Computed values

| crystal | system | method | remark | ⁹¹Zr isotropic hyperfine coupling constant [MHz] |
|---|---|---|---|---|
| baddeleyite (ZrO₂) | complex formed by a Hf dopant on a Zr site and a Ti dopant on a Zr site, charge -2, spin 1, about C1 symmetry, nucleus: Zr with 7 O at 1.98 to 2.32 Å, 3.93 Å from the atom with the most spin | DD-PBE0 on HSE06 geometries | hardly checked against measurements for such a metal; the isotropic part is numerically unsure by about 3 MHz; the isotropic part lacks core polarization | 1.46 |